Calculated properties

clean (001)-oriented monoclinic HfO2 surface, O atom (in CHO2; bonded to C, and to Hf of the surface; one of 2 alike) of reacted HCOOH (split into CHO2 (on Hf) and H (on O)), adsorbed at a surface density of 0.95 × 10¹⁴ per cm² by HSE06 ΔSCF on r2SCAN+rVV10 geometries (remark: its lab check passed, but had no case like this; the surface is metastable, as it has a lower form; other products may be lower) => O 1s core ionization energy (relative to the vacuum level of the surface with no adsorbate, calibrated using one experimental peak) 538.33 eV, O 1s binding energy shift relative to the substrate peak 2.29 eV
silanol-terminated SiO2 (α-cristobalite, (101) face) with 4.9 single ≡Si–OH sites per nm², O atom (in F4HO2W; bonded to H and O; donating an H bond to O) of the adsorbed product of the step O-WF5* + H2O2 → O-WF4(OOH)* + HF (earlier: WF6 binds at O-H and loses F as HF), adsorbed at a surface density of 0.61 × 10¹⁴ per cm² by PBEsol ΔSCF on r2SCAN+rVV10 geometries (remark: its lab check passed, but had no case like this; the product may have lower forms; less sure, as electrons probably drifted into a level that the hole pulls down) => O 1s core ionization energy (relative to the vacuum level of the surface with no adsorbate, calibrated using one experimental peak) 539.63 eV, O 1s binding energy shift relative to the substrate peak 1.69 eV